DFT results

| formula | symmetry | system | method | atomic volume [Å3/atom] |
|---|---|---|---|---|
| intermetallic IrCuAl2 | Cmme, #67 | at 6 GPa | DFT-r2SCAN | 12.9 |